Calculated properties

Task: estimate the PBEsol on HSE06 geometries result for the Si–O complex (Si$_{La}$–O$_{i}$) in A-type La$_2$O$_3$ (charge +2, spin 1/2, about Cs symmetry, nucleus: La with 7 O at 2.31 to 2.73 Å, 3.3 Å from the atom with the most spin, mean of 2 alike) (remark: the isotropic part lacks core polarization).
Answer: isotropic ¹³⁹La hyperfine coupling a -1.44 MHz and axial ¹³⁹La hyperfine coupling b (A∥ = a + 2b) 4.50 MHz